Computed values

At the DFT (r2SCAN) level, Ti3NbMn2 (P4/mmm) shows a volume per atom of 14.8 Å³/atom. At the DFT (r2SCAN) level, Zr2Pd9Au (P4/mmm) shows a ΔHf of -0.63 eV atom⁻¹. At the DFT (r2SCAN) level, Sc5MgZn6 (Immm) shows a reflectance at a wavelength of 450 nm of 47 %, a reflectance at a wavelength of 550 nm of 49 %, a reflectance at a wavelength of 633 nm of 48 % and a reflectance at a wavelength of 650 nm of 47 %. According to DFT (r2SCAN), TaMnSi (Pnma) has a G of 131 GPa, a modulus of elasticity in tension of 326 GPa, a negative ratio of transverse to axial strain of 0.24, a theoretical density of 10.5 g cm⁻³, an inverse volume compressibility of 210 GPa and an elastic anisotropy index Aᵁ of 0.56. According to r2SCAN+rVV10, BaSr2Eu2Cl10 (I4/mmm) has a me* of 1.20 m_0. According to DFT (r2SCAN), La4CAs (C2/c) has a Js of 0.053 T and a spin polarisation at the Fermi level of 5 %. At the DFT (r2SCAN) level, MgMnIr4Ga2 (P4/mmm) shows a zz component of the Mg electric-field-gradient tensor in its principal axis system of -0.07 ×10²¹ V/m², an asymmetry parameter of the electric field gradient at Mg of 0.23, a Mg NQCC (absolute value) of 0.329 MHz, a highest Mg NQR frequency of 0.098 MHz, a zz component of the Mn electric-field-gradient tensor in its principal axis system of -0.23 ×10²¹ V/m² and an asymmetry parameter of the electric field gradient at Mn of 0.23. According to r2SCAN+rVV10, RbTlB2Cl8 (P-3) has a me* of 1.40 m_0. At the r2SCAN+U+rVV10 level, Tl2MnBr2Cl2 (C2/m) shows a splitting between the top valence band and the next same-spin band of 0.26 eV. According to r2SCAN+rVV10, LaAgSeS (R-3m) has a mean Ag Bader volume of 22.0 Å³, a mean La Bader volume of 21.2 Å³, a mean Se Bader volume of 29.1 Å³ and a mean S Bader volume of 28.4 Å³. At the r2SCAN+rVV10 level, Y4SnSb3 (Pm-3m) shows a reflectance at a wavelength of 450 nm of 36 %, a reflectance at a wavelength of 550 nm of 33 %, a reflectance at a wavelength of 633 nm of 34 % and a reflectance at a wavelength of 650 nm of 34 %. At the r2SCAN shifted to the HSE06 gap level, Ce(CO3)2 (I-42d) shows a long-wavelength refractive index of 2.16, an optical permittivity ε_opt of 4.67, an index of refraction n for 589 nm light of 2.49, an optical birefringence (λ → ∞) of 0.007, a birefringence Δn at 589 nm of 0.015 and a threshold energy for direct absorption of 1 per micrometer of 2.59 eV.